| crystal | symmetry | theory | remark | formation energy [eV/atom] |
|---|---|---|---|---|
| Ag4Ir5 | No. 139 | PBEsol | - | 0.1 |
| Ba2GeS3 | No. 15 | SevenNet-l3i5 (machine-learned potential) | - | -1.4 |
| ZrTi2SnS8 | No. 12 | PBEsol | - | -1.1 |
| Y8C2BiSb3 | No. 38 | r2SCAN+SOC | - | -1.0 |
| Ir2CuZn5 | No. 139 | PBEsol | - | -0.2 |
| MgSnO3 | R32 | LDA | doubtful: it includes the strain energy of another functional's geometry | -2.4 |
| Zr2Ni4ZnAl | P-3m1 | r2SCAN | - | -0.5 |
| Nb7Ru | No. 229 | LDA | - | -0.1 |
| Ca2Ir2Pb | No. 71 | LDA | doubtful: it includes the strain energy of another functional's geometry | -0.3 |
| MgSn5S6 | C2/m | HSE06 | - | -0.5 |
| LuLiSn2 | No. 129 | PBEsol | - | -0.5 |
| MgIn2HfO6 | R-3 | TPSS | - | -2.4 |